[MGGAC] NiIrSn8 (C222, #21) (remark: doubtful): density of states N(E) averaged over approximately EF ± 0.2 eV = 0.310 states/eV per atom